We ran PBE on Hf3TiNb2N6 (C2/m) and found that its D(E) averaged from about 0.4 eV below to about 0.4 eV above EF is 0.368 states/eV per atom. We ran PBEsol on MoSnS4 (Cmmm, orthorhombic) and found that its cell volume per atom is 20.8 Å³ per atom. We ran PBE0 on SrBaZr2O6 (P4/mmm) and found that its computed energy gap is 5.51 eV. When V2Nb3Ta2C7 (R3m, rhombohedral) is calculated with r2SCAN, the cell volume per atom is 10.6 Å³ per atom.